Pt3In4 (space group R-3m) / DFT-r2SCAN / ΔEf -0.56 eV/atom
monoclinic Na2MgGeO4 (space group Pc) / DFT-r2SCAN / ΔEf -2.21 eV/atom
rhombohedral PbMg7(CO3)8 (space group R-3), non-spin-polarized / r2SCAN+U / ΔEf -2.18 eV/atom
orthorhombic Ba4Co3O10 (space group Cmce) / DFT-r2SCAN / ΔEf -2.11 eV/atom
orthorhombic YAu4Si2 (space group Cmmm) / DFT-r2SCAN / ΔEf -0.47 eV/atom
orthorhombic Tb4Zn5Ge6 (space group Cmc2_1) / DFT-r2SCAN / ΔEf -0.56 eV/atom
rhombohedral Ba3NiO4 (space group R-3c) / DFT-r2SCAN / ΔEf -2.37 eV/atom
tetragonal Zr8Ge7MoO32 (space group I-4) / DFT-PBEsol / ΔEf -2.63 eV/atom
orthorhombic La2Ni2Bi (space group Cmmm) / DFT-r2SCAN / ΔEf -0.57 eV/atom
trigonal LaSnSbO6 (space group P312) / DFT-HSE06 / ΔEf -2.20 eV/atom
orthorhombic ScPdZn (space group Cmcm) / DFT-r2SCAN / ΔEf -0.74 eV/atom
cubic PaRu2Al (space group Fm-3m) / DFT-r2SCAN / ΔEf -0.59 eV/atom
tetragonal KMgP (space group P4/nmm) / HSE06+D3 / ΔEf -0.81 eV/atom
rhombohedral Cs2GeTe3O12 (space group R-3m) / DFT-HSE06 / ΔEf -1.28 eV/atom
triclinic Ga2Si2O7 (space group P-1) / DFT-r2SCAN / ΔEf -2.56 eV/atom
tetragonal BaBe2N2 (space group I4/mcm) / r2SCAN+rVV10 / ΔEf -1.19 eV/atom